First-principles data

1. CaSiSeO6 (P312), on the lattice of CaGeSeO6: HISS+SOC (remark: without LO-TO splitting) top optical phonon 813 cm-1
2. CaCu₂Se₂ (#164): SevenNet-0 (machine-learned potential) energy of formation -0.84 eV/atom